Calculated properties

formula; space group; functional; ΔEf [eV/atom]
YTi2Sn; Cmcm, #63; r²SCAN; -0.48
ScHfIr2; P4/mmm, #123; r²SCAN; -1.06
ZnTiW(PO4)3; R3c, #161; r2SCAN+U; -2.43
Zr2FePdBi2; I-42d, #122; r²SCAN; -0.41
ZnNi2O4; Cm, #8; r2SCAN+U; -1.18
La4IrIn; C2/c, #15; r²SCAN; -0.55
FrLiF2; C2/c; r²SCAN; -2.97
Ta2NiPd9; P4/mmm, #123; r²SCAN; -0.35
Fe2PtAu; P4/mmm, #123; r²SCAN; -0.12
Nb2PdCu; P4/mmm, #123; r²SCAN; -0.11
FrLaZnSe3; Cmcm, #63; r2SCAN+rVV10; -1.66
CdMoPoO6; P-421m, #113; r2SCAN+rVV10; -1.68
CoPd2Cu; R-3m, #166; r²SCAN; 0.02
Ba2Cu3MgF14; P-1, #2; r²SCAN; -2.82
Na4Y3NpTe8; R-3m, #166; r2SCAN+rVV10; -1.52
CsSnVBr6; P312, #149; r2SCAN+U+rVV10; -1.18
TlThCl5; Immm; r2SCAN+rVV10; -2.08
TlLaSn2Cl8; P-1, #2; r2SCAN+rVV10; -1.69
Sr2YMoO6; P21/c, #14; r2SCAN+U; -3.08
NiFe2Br8; C2/m, #12; r2SCAN+U+rVV10; -0.60
Mo8Cr; I4/mmm; r²SCAN; 0.06
CaMg3In7; Cmcm, #63; r²SCAN; -0.16
ThAm2O6; P-3m1, #164; r²SCAN; -3.43
Na4CoTeO6; P2/c, #13; r2SCAN+U; -1.71
ScCu2Si3; C2/m, #12; r²SCAN; -0.35
Ag2Au3Zn3; Immm, #71; r²SCAN; -0.15
KBiCu2S3; P-1; r²SCAN; -0.59
Cs2PtHgH6; P-3m1, #164; r²SCAN; -0.35
m-Ag2Mo2O7; -; r²SCAN; -1.60
RbTl2SbO4; Cm, #8; r²SCAN; -1.27
Tl2CeS2Br2; I4/mmm, #139; r2SCAN+rVV10; -1.31
Mo5CoRh6; Immm; r²SCAN; -0.13